At the PBEsol ΔSCF on HSE06 geometries level, the mean line of the regular Hf atoms inside the orthorhombic HfO2 in a stack of orthorhombic HfO2(100) on amorphous SiO2 (remark: one small model of the interface) shows a difference of the Hf 4f binding energy from that of gaseous HfF4 (the solid's counted from the valence band maximum of orthorhombic HfO2, and the gas's from the vacuum level) of -10.56 eV.
At the LAK ΔSCF on r2SCAN geometries level, the mean line of the regular Hf atoms 3 to 5.5 Å from the metal in the orthorhombic Hf0.5Zr0.5O2 in a stack of W(001)/o-Hf0.5Zr0.5O2/W(001) heterostructure with excess O at an areal density of 6.0 nm⁻² (remark: one small model of the interface; the stack has a lower, rebuilt form; the oxide's binding energies are probably too high) shows a ΔE_B(Hf 4f) relative to HfF4 vapor (solid referred to the Fermi level, vapor to the vacuum level) of -8.33 eV.